With r²SCAN+rVV10//rev-vdW-DF2, we obtain for NH3 on Si-terminated C54-TiSi2(111) (remark: the same calculation in rev-vdW-DF2 missed its lab check on binding energies) a harmonic ΔG_ads at 200 °C, 10 Pa of 0.42 eV, a harmonic ΔG_ads at 300 °C, 10 Pa of 0.65 eV and a harmonic ΔG_ads at 400 °C, 10 Pa of 0.87 eV.
With r²SCAN+rVV10//rev-vdW-DF2, we obtain for N2H4 adsorbed on Rh(111) (remark: the same calculation in rev-vdW-DF2 missed its lab check on binding energies; the slab's lower magnetic state isn't used) a harmonic ΔG_ads at 200 °C, 10 Pa of -0.48 eV, a harmonic ΔG_ads at 300 °C, 10 Pa of -0.23 eV and a harmonic ΔG_ads at 400 °C, 10 Pa of 0.02 eV.
With RPBE//rev-vdW-DF2, we obtain for SiH4 adsorbed on Mo(111) (remark: the same calculation in rev-vdW-DF2 missed its lab check on binding energies; some starts fell apart, so it may be short-lived) a harmonic ΔG_ads at 200 °C, 10 Pa of 0.17 eV, a harmonic ΔG_ads at 300 °C, 10 Pa of 0.38 eV and a harmonic ΔG_ads at 400 °C, 10 Pa of 0.59 eV.
With r²SCAN+rVV10//rev-vdW-DF2, we obtain for CH3OH adsorbed on the Ru (10-15) facet (remark: the same calculation in rev-vdW-DF2 missed its lab check on binding energies) a harmonic ΔG_ads at 200 °C, 10 Pa of -0.01 eV, a harmonic ΔG_ads at 300 °C, 10 Pa of 0.22 eV and a harmonic ΔG_ads at 400 °C, 10 Pa of 0.45 eV.
Calculations on SiH2I2 adsorbed on Mo/Si-terminated tetragonal MoSi2(110) with rev-vdW-DF2 (remark: this method missed its lab check on binding energies) yield a harmonic ΔG_ads at 200 °C, 10 Pa of -1.56 eV, a harmonic ΔG_ads at 300 °C, 10 Pa of -1.30 eV and a harmonic ΔG_ads at 400 °C, 10 Pa of -1.04 eV.
Calculations on atomic F adsorbed on Ni/Si-terminated NiSi(010) (axes b < a < c) with rev-vdW-DF2 (remark: this method missed its lab check on binding energies) yield a harmonic ΔG_ads at 200 °C, 10 Pa of -4.45 eV, a harmonic ΔG_ads at 300 °C, 10 Pa of -4.24 eV and a harmonic ΔG_ads at 400 °C, 10 Pa of -4.03 eV.
Calculations on MoOBr2 surface species on a Mo5Si3(110) slab with silicon termination with RPBE//rev-vdW-DF2 (remark: the same calculation in rev-vdW-DF2 missed its lab check on binding energies) yield a harmonic ΔG_ads at 200 °C, 10 Pa of -0.93 eV, a harmonic ΔG_ads at 300 °C, 10 Pa of -0.61 eV and a harmonic ΔG_ads at 400 °C, 10 Pa of -0.29 eV.
Calculations on Al(N(CH3)2)2(acac)/CoAl(110) (Al/Co-terminated) (acac: acetylacetonate) with r²SCAN+rVV10//rev-vdW-DF2 (remark: the same calculation in rev-vdW-DF2 missed its lab check on binding energies; the slab's lower magnetic state isn't used) yield a harmonic ΔG_ads at 200 °C, 10 Pa of -1.20 eV, a harmonic ΔG_ads at 300 °C, 10 Pa of -0.82 eV and a harmonic ΔG_ads at 400 °C, 10 Pa of -0.45 eV.
With r²SCAN+rVV10//rev-vdW-DF2, we obtain for WCl3* on Si-terminated t-WSi2(112) (remark: the same calculation in rev-vdW-DF2 missed its lab check on binding energies) a harmonic ΔG_ads at 200 °C, 10 Pa of -3.90 eV, a harmonic ΔG_ads at 300 °C, 10 Pa of -3.62 eV and a harmonic ΔG_ads at 400 °C, 10 Pa of -3.34 eV.
With rev-vdW-DF2, we obtain for adsorbed cyclo-CH2CH2CH2CH2CH2 on the (111) surface of iridium (remark: this method missed its lab check on binding energies) a harmonic ΔG_ads at 200 °C, 10 Pa of 0.51 eV, a harmonic ΔG_ads at 300 °C, 10 Pa of 0.76 eV and a harmonic ΔG_ads at 400 °C, 10 Pa of 1.00 eV.
With rev-vdW-DF2, we obtain for AlH2(hfac) on Cu(111) (hfac: hexafluoroacetylacetonate) (remark: this method missed its lab check on binding energies; a bond is so stretched that an adsorbate may be little more than its pieces) a harmonic ΔG_ads at 200 °C, 10 Pa of -0.04 eV, a harmonic ΔG_ads at 300 °C, 10 Pa of 0.25 eV and a harmonic ΔG_ads at 400 °C, 10 Pa of 0.53 eV.
Calculations on Al(CH3)Cl2 on Al/Ir-terminated IrAl(110) with rev-vdW-DF2 (remark: this method missed its lab check on binding energies) yield a harmonic ΔG_ads at 200 °C, 10 Pa of -0.61 eV, a harmonic ΔG_ads at 300 °C, 10 Pa of -0.34 eV and a harmonic ΔG_ads at 400 °C, 10 Pa of -0.08 eV.
With r²SCAN+rVV10//rev-vdW-DF2, we obtain for SiCl3OCH3 surface species on a NbSi2(10-12) slab with silicon termination (remark: the same calculation in rev-vdW-DF2 missed its lab check on binding energies) a harmonic ΔG_ads at 200 °C, 10 Pa of 0.79 eV, a harmonic ΔG_ads at 300 °C, 10 Pa of 1.04 eV and a harmonic ΔG_ads at 400 °C, 10 Pa of 1.29 eV.
With RPBE//rev-vdW-DF2, we obtain for AlH2I adsorbed on an aluminum-terminated γ-TiAl(110) slab (remark: the same calculation in rev-vdW-DF2 missed its lab check on binding energies; a bond is so stretched that an adsorbate may be little more than its pieces) a harmonic ΔG_ads at 200 °C, 10 Pa of -0.30 eV, a harmonic ΔG_ads at 300 °C, 10 Pa of -0.03 eV and a harmonic ΔG_ads at 400 °C, 10 Pa of 0.24 eV.
With RPBE//rev-vdW-DF2, we obtain for C2H2 adsorbed on the Ni (111) facet (remark: the same calculation in rev-vdW-DF2 missed its lab check on binding energies) a harmonic ΔG_ads at 200 °C, 10 Pa of -0.76 eV, a harmonic ΔG_ads at 300 °C, 10 Pa of -0.51 eV and a harmonic ΔG_ads at 400 °C, 10 Pa of -0.25 eV.
With rev-vdW-DF2, we obtain for CH3NC(CH3)NCH2 adsorbed on Al/Sc-terminated Al3Sc(111) (remark: this method missed its lab check on binding energies) a harmonic ΔG_ads at 200 °C, 10 Pa of -1.63 eV, a harmonic ΔG_ads at 300 °C, 10 Pa of -1.33 eV and a harmonic ΔG_ads at 400 °C, 10 Pa of -1.04 eV.